Simulation summary

- ordered In₀.₈Al₀.₂As [Cm]: HSE06 calculated energy gap 0.80 eV
- CaZnGa₃ [I4̄m2], (100)-oriented surface, 6.2 Å thick film: LDA (remark: doubtful) mean density of states in a window of roughly ±0.2 eV centred on EF 0.542 states/eV per atom
- Pt2PdAu9 [P4/mmm], Cu substituting for Au (site 2 of 4), 1 in 18: PET-OMAD-S (machine-learned potential) substitution energy -0.14 eV
- CaPtGa₂ [Cmcm], (010)-oriented surface, 5.0 Å thick film: SevenNet-0 (machine-learned potential) surface energy per unit area 0.53 J/m2
- CaPd₄Ga₆ [P6̄m2]: PBEsol calculated energy gap 0.00 eV
- In₅AlAs₆ [P31m], (101̄0)-oriented surface, 12.7 Å thick film: r²SCAN surface energy per unit area 0.52 J/m2
- RhCu₄ [I4/m], neutral vacancy on the Rh sublattice, 30 atoms/cell: r²SCAN mean density of states in a window of roughly ±0.4 eV centred on EF 0.512 states/eV per atom
- Co₂Pd₂Ni [R3m], (112̄0)-oriented surface, 3.9 Å thick film: r²SCAN (remark: doubtful: it includes the strain energy of another functional's geometry) surface energy per unit area 1.89 J/m2